{"compound": "F absorbed interstitially just under the Al-terminated NiAl(100) surface", "system": "1.5 F atoms/nm², lowest-energy site within 2.15 Å below the surface", "method": "r2SCAN+rVV10 on rescaled rev-vdW-DF2 geometries", "remark": "the same calculation in rev-vdW-DF2 missed its lab check on pure metals; the clean slab may be magnetic", "absorption energy (F taken from gaseous HF minus ½ H2, negative if exothermic) [eV]": 2.01}